DFT results

CaBa3Si2 (#72), K-on-Ba substitution, Wyckoff position 4a (0, 0, 0.25) / r2SCAN with HSE06 band edges / transition level above valence band (0/-1): 0.00 eV / transition level below conduction band (0/-1): 0.34 eV
Bi2ErO4Cl (#123), H interstitial defect / r2SCAN with HSE06 band edges (remark: 4f levels left out) / transition level above valence band (+1/0): 2.44 eV / transition level below conduction band (+1/0): 0.01 eV
MnWB (#62), (100)-oriented surface, terminated by B over Mn / r²SCAN / outer atoms move out from slab middle (B): -0.24 Å
SnO2 (#136), diffusion of interstitial Pd, rutile, doubly positive / r²SCAN / migration barrier (along [0 0 1]): 0.89 eV / upper bound on the migration barrier (in all three dimensions): 1.45 eV
Fe4CaRbAs4 (#123), (001)-oriented surface, terminated by half a plane of Rb over As / r²SCAN / tensile surface stress averaged over directions: 0.0 N/m
AgMgY (#189), (0001)-oriented surface, terminated by Mg3Ag2 over Y3Ag / r²SCAN / work function: 3.64 eV
AgGeSbO5 (C2/c), As on Ge's site, in the growth that favours it most / r2SCAN with HSE06 band edges (remark: further charges may be stable) / formation energy with Fermi level in mid gap: -0.31 eV
BaLiAs (#187), electron trapped by its own lattice distortion / r2SCAN+rVV10 (remark: no self-trapped carrier was found) / trapping energy: 0.00 eV
AsS (#60), P-on-S substitution, on the 8d position, fractional coordinates 0.12, 0.07, 0.67 / r2SCAN+rVV10 with HSE06 band edges (remark: further charges may be stable) / transition level above valence band (+1/-1): 0.11 eV / transition level below conduction band (+1/-1): 1.10 eV
Sr2Sb2O2S3 (#12), (001)-oriented surface, terminated by half a plane of S over Sb / r²SCAN / tensile surface stress averaged over directions: -0.1 N/m
Hg2GeO4 (Fddd), (100) surface, ending in 2 O over Hg2Ge, from the bulk band edges / HSE06 / ionization energy: 7.72 eV
Ga2ZnSiAs4 (#121), Zn-site vacancy / r2SCAN with HSE06 band edges (remark: further charges may be stable) / transition level above valence band (0/-1): 0.02 eV / transition level below conduction band (0/-1): 1.66 eV / transition level above valence band (-1/-2): 0.09 eV / transition level below conduction band (-1/-2): 1.59 eV
CuLa2CsSe4 (#63), (100)-oriented surface, terminated by CuLa2CsSe4 over CuLa2CsSe4 / r2SCAN+rVV10 / outer atoms move out from slab middle (Cs): 0.20 Å / outer atoms move out from slab middle (Cu): -0.57 Å / outer atoms move out from slab middle (La): -0.23 Å
W8Sn5O22 (#176), W-site vacancy, on the 12i (0.06, 0.22, 0.56) site / r2SCAN with HSE06 band edges (remark: further charges may be stable) / emission width at 300 K (hole capture at charge -1): 0.43 eV
La3Ti2O7 (I4/mmm), (001) surface, ending in O over La / r²SCAN / moment within spheres of topmost atoms (Ti): 0.36 μB
NbKS2 (#194), (10-10)-oriented surface, terminated by half a plane of KNb over S, from the bulk band edges / HSE06 / ionization energy: 2.74 eV
Nb4SnBa6O18 (#166), Nd-on-Ba substitution, 6c position, (x, y, z) = (0, 0, 0.09) / r2SCAN with HSE06 band edges (remark: further charges may be stable) / zero phonon line (hole capture at charge 0): 3.98 eV / relaxation energy (hole capture at charge 0): 0.88 eV / mean phonon energy (hole capture at charge 0): 79 meV / lower bound on the Huang Rhys factor (hole capture at charge 0): 11.2 / classical barrier to nonradiative capture (hole capture at charge 0): 2.73 eV / emission peak if radiative (hole capture at charge 0): 3.10 eV
layered NbLiO2, (10-11)-oriented surface, terminated by half a plane of Li over Nb, from the bulk band edges / HSE06 / electron affinity: 1.33 eV
h-BN (#194), antisite B on the N sublattice adjacent to a Be-on-B substitution / r²SCAN (remark: B_N–Be_B(+1) may not be converged; B_N(+1) may not be converged) / binding energy (positive if they attract) (B_N(+1) + Be_B(0) → B_N–Be_B(+1)): 3.11 eV
MgSeO3 (Pnma), S on O's site, site 8d at 0.18 0.08 0.36 / r2SCAN with HSE06 band edges (remark: further charges may be stable) / transition level above valence band (+4/+2): 0.24 eV / transition level below conduction band (+4/+2): 5.37 eV / transition level above valence band (+2/0): 1.08 eV / transition level below conduction band (+2/0): 4.53 eV
SnNaS2 (#166), (0001)-oriented surface, terminated by half a plane of Na over S / r²SCAN / surface energy: 0.55 J/m2
InGaAs2, S migration by the vacancy mechanism, ordered zinc-blende, on As's site, paired with a vacancy of As, charge +2 / RPA+ on HSE06's orbitals (remark: The search reached its limit of time before it had tried every likely hop, so a lower path is likelier than usual; The guest and the vacancy have formal charges of one sign, so they may repel, and be kept together only by the definition; The program warned of gap_may_close; this method missed its lab check) / migration barrier (along [0 1 0]): 2.30 eV
Ba3Si6O12N2 (#147), (10-10)-oriented surface, terminated by Si over O, from the bulk band edges / HSE06 / ionization energy: 6.90 eV
C11H13ClN2O2 (P21), F on O's site, site 2a at 0.41 0.21 0.93 / r2SCAN+rVV10 with HSE06 band edges / unpaired electrons (charge +1): 0.00 / unpaired electrons (charge 0): 1 / unpaired electrons (charge -1): 0.00
Pd2Zr (#139), (001)-oriented surface, terminated by Pd over Zr / r²SCAN / surface energy: 1.71 J/m2
TaHf3N (#221), (100)-oriented surface, terminated by HfTa over Hf2N and, on the other side, terminated by Hf2N over HfTa / r²SCAN / mean surface energy: 1.99 J/m² / mean tensile surface stress averaged over directions: 2.9 N/m
HP2-SiS2, electron trapped by its own lattice distortion / r²SCAN (remark: no self-trapped carrier was found) / trapping energy: 0.00 eV
Ti2ZrPb3O9 (#25), Mn-on-Zr substitution, at the chemical potential limit most favorable to the defect / r2SCAN with HSE06 band edges (remark: further charges may be stable) / formation energy with Fermi level at valence band top (charge +1): 0.03 eV / formation energy with Fermi level at valence band top (charge 0): 0.28 eV / formation energy with Fermi level at valence band top (charge -1): 1.96 eV / formation energy with Fermi level at valence band top (charge -2): 4.23 eV
CuSrSeF (#129), antisite F on the Se sublattice / r2SCAN with HSE06 band edges / transition level above valence band (+1/-1): 1.05 eV / transition level below conduction band (+1/-1): 1.43 eV
BeCd3Te4 (#215), native Te interstitial, at the chemical potential limit most favorable to the defect / r2SCAN+rVV10 with HSE06 band edges / formation energy with Fermi level in mid gap: 1.67 eV
orthorhombic MoO3, H interstitial defect / HSE06 (remark: further charges may be stable) / zero phonon line (hole capture at charge 0): 2.48 eV / relaxation energy (hole capture at charge 0): 0.58 eV / mean phonon energy (hole capture at charge 0): 86 meV / lower bound on the Huang Rhys factor (hole capture at charge 0): 6.8 / classical barrier to nonradiative capture (hole capture at charge 0): 1.54 eV / emission peak if radiative (hole capture at charge 0): 1.90 eV
β-GaNaO2, antisite Ga on the Na sublattice / r2SCAN with HSE06 band edges (remark: further charges may be stable) / zero phonon line (hole capture at charge +1): 3.35 eV / relaxation energy (hole capture at charge +1): 0.76 eV / mean phonon energy (hole capture at charge +1): 62 meV / lower bound on the Huang Rhys factor (hole capture at charge +1): 12.3 / classical barrier to nonradiative capture (hole capture at charge +1): 2.22 eV / emission peak if radiative (hole capture at charge +1): 2.59 eV